DFT results

With ωB97M-V/SMD//B3LYP-D4 with no outer waters, we obtain for aqueous [Fe(CH2N5)(CH3N5)(OH)2(H2O)2] (octahedral, sextet, ligand bound by 2 ring N, protonated at ring N; ligand, in any protonation state: 5-aminotetrazolate) a net spin population (α − β) on Fe of 4.27.